LAK on r2SCAN geometries predicts that an O atom (bonded to 1 In and 2 Ga; 3.19 Å from the defect) at interstitial H (charge -1; as H on metal; nearest metals In at 1.8 Å, In at 2.0 Å, Ga at 3.0 Å, Ga at 3.0 Å and In at 3.1 Å) in amorphous-phase InGaZnO4 (remark: such values missed their lab check; a learned potential made the glass; usually not the lowest form at this charge; includes a lasting rearrangement of the glass) has a nuclear quadrupole coupling constant C_Q of ¹⁷O of 4.94 MHz.